Simulation summary

compound	system	functional	remark	EB(Co 2p3/2) − EB(substrate Co 2p3/2) [eV]
uncovered (0001) face of cobalt	surface Co atom (bonded to 9 Co, and to F of the adsorbate; 0.1 Å above the adsorbate-free surface's top heavy atom; one of 3 alike) beside reacted CF2 (split into CF (on Co) and F (on Co)), surface coverage 1.19 nm⁻²	PBEsol ΔSCF on r2SCAN+rVV10 geometries	its lab check passed, but had no case like this; other products may be lower; about the mean of a spin-split line	-0.18
CoSi2(111) without adsorbates, its outer trilayer consisting of one Co plane between two Si planes	surface Co atom (bonded to 7 Si, and to In of the adsorbate; 0.6 Å below the adsorbate-free surface's top heavy atom) beside intact adsorbed InMe3, surface coverage 0.91 nm⁻²	PBEsol ΔSCF on r2SCAN+rVV10 geometries	its lab check passed, but had no case like this; at best metastable, as a reacted form is lower	-0.24